Within PBEsol, PtO2F [C2221] is found to have an energy of formation of -0.35 eV per atom.
titanium(III) sulfide [#148] (-1.5% uniaxial strain along [11-20]) was studied in PBEsol, where its calculated band gap equals 0.00 eV.